zinc-blende GaAs (space group F-43m), Cu on Ga's site next to interstitial Li by DFT-HSE06 → pair binding energy (isolated defects minus complex) for p-type limit, E$_F$ = E$_v$ 0.37 eV, pair binding energy (isolated defects minus complex) for E$_F$ = E$_v$ + E$_g$/2 0.89 eV, pair binding energy (isolated defects minus complex) for n-type limit, E$_F$ = E$_c$ 0.89 eV, pair binding energy (isolated defects minus complex) for neutral defects 1.72 eV
diamond cubic silicon, N–As complex (NSi–AsSi) by DFT-HSE06 → pair binding energy (isolated defects minus complex) for (As$_\text{Si}$–N$_\text{Si}$)[0] from As$_\text{Si}$[+1] + N$_\text{Si}$[−1] 1.56 eV
ferroelectric orthorhombic hafnium oxide, Y–Mg complex (YHf–MgHf) by DFT-HSE06 (remark: the host may rearrange around Mg_Hf(+1)) → pair binding energy (isolated defects minus complex) for (Mg$_\text{Hf}$–Y$_\text{Hf}$)[0] from Mg$_\text{Hf}$[+1] + Y$_\text{Hf}$[−1] 0.89 eV
beta-gallium oxide, Ca–Al complex (CaGa–AlGa) by DFT-HSE06 → pair binding energy (isolated defects minus complex) for Fermi level at the host's own trapped hole's level 0.12 eV, pair binding energy (isolated defects minus complex) for E$_F$ = E$_v$ + E$_g$/2 0.05 eV, pair binding energy (isolated defects minus complex) for n-type limit, E$_F$ = E$_c$ 0.05 eV, pair binding energy (isolated defects minus complex) for neutral defects 0.10 eV
m-zirconia, Sr–Nb complex (SrZr–NbZr) by DFT-HSE06 (remark: the host may rearrange around Nb_Zr–Sr_Zr(+2); a lower state of Nb_Zr–Sr_Zr(+2) may be missing; the host may rearrange around Sr_Zr(+2)) → pair binding energy (isolated defects minus complex) for Fermi level at the host's own trapped hole's level 0.29 eV
ordered Hf$_{0.5}$Zr$_{0.5}$O$_2$ (space group #7), H–vacancy complex (H$_\text{i}$–V$_\text{Zr}$), ordered alloy phase by DFT-HSE06 (remark: v_Zr–H_i(-5) may not be converged; v_Zr can rearrange into a lower defect) → pair binding energy (isolated defects minus complex) for (V$_\text{Zr}$–H$_\text{i}$)[−5] from V$_\text{Zr}$[−4] + H$_\text{i}$[−1] 0.15 eV
alpha-quartz silica, Li–N complex (Li$_\text{i}$–N$_\text{O}$) by DFT-HSE06 (remark: the host may rearrange around N_O–Li_i(-2); some electrons of N_O–Li_i(-2) may be the host's own; the host may rearrange around Li_i(-1)) → pair binding energy (isolated defects minus complex) for (N$_\text{O}$–Li$_\text{i}$)[−2] from N$_\text{O}$[−1] + Li$_\text{i}$[−1] -0.11 eV
2H-aluminum nitride, Ge–Be complex (GeAl–BeAl) by DFT-HSE06 → pair binding energy (isolated defects minus complex) for (Be$_\text{Al}$–Ge$_\text{Al}$)[+1] from Be$_\text{Al}$[0] + Ge$_\text{Al}$[+1] 0.09 eV, pair binding energy (isolated defects minus complex) for (Be$_\text{Al}$–Ge$_\text{Al}$)[0] from Be$_\text{Al}$[−1] + Ge$_\text{Al}$[+1] 0.65 eV, pair binding energy (isolated defects minus complex) for (Be$_\text{Al}$–Ge$_\text{Al}$)[−2] from Be$_\text{Al}$[−1] + Ge$_\text{Al}$[−1] -0.21 eV
wurtzite gallium nitride (space group #186), vacancy–C complex (VGa–CN) by DFT-HSE06 (remark: C_N–v_Ga can rearrange into a lower defect) → pair binding energy (isolated defects minus complex) for (C$_\text{N}$–V$_\text{Ga}$)[−3] from C$_\text{N}$[−1] + V$_\text{Ga}$[−2] -0.27 eV
IGZO (space group #10), Sn–Hf complex (SnGa–HfIn), ordered alloy phase by DFT-HSE06 (remark: Hf_In–Sn_Ga(+2) can rearrange into a lower defect) → pair binding energy (isolated defects minus complex) for (Hf$_\text{In}$–Sn$_\text{Ga}$)[+2] from Hf$_\text{In}$[+1] + Sn$_\text{Ga}$[+1] -0.10 eV
corundum (alumina), Y–Ca complex (YAl–CaAl) by DFT-HSE06 → pair binding energy (isolated defects minus complex) for (Ca$_\text{Al}$–Y$_\text{Al}$)[+2] from Ca$_\text{Al}$[+1] + Y$_\text{Al}$[+1] 0.06 eV, pair binding energy (isolated defects minus complex) for (Ca$_\text{Al}$–Y$_\text{Al}$)[+1] from Ca$_\text{Al}$[+1] + Y$_\text{Al}$[0] 0.15 eV, pair binding energy (isolated defects minus complex) for (Ca$_\text{Al}$–Y$_\text{Al}$)[0] from Ca$_\text{Al}$[0] + Y$_\text{Al}$[0] 0.26 eV, pair binding energy (isolated defects minus complex) for (Ca$_\text{Al}$–Y$_\text{Al}$)[−1] from Ca$_\text{Al}$[−1] + Y$_\text{Al}$[0] 0.07 eV
rutile titanium dioxide, Ga–Al complex (GaTi–AlTi) by DFT-HSE06 (remark: sensitive to the host's soft mode) → pair binding energy (isolated defects minus complex) for E$_F$ = E$_v$ + E$_g$/2 0.13 eV, pair binding energy (isolated defects minus complex) for Fermi level at the host's own trapped electron's level 0.13 eV, pair binding energy (isolated defects minus complex) for neutral defects 0.51 eV